DFT results

Crystal; System; Theory; Remark; Net spin on all the Li atoms [electrons]; Net spin on all the O atoms [electrons]; Net spin on all the Si atoms [electrons]
alpha-quartz silicon(IV) oxide; Li_i, charge 0, spin 1/2, about C1 symmetry; DD-PBE0 on HSE06 geometries; "this charge is never the stable one; its structure isn't quite that of the measured centre"; 0.01; 0.43; 0.56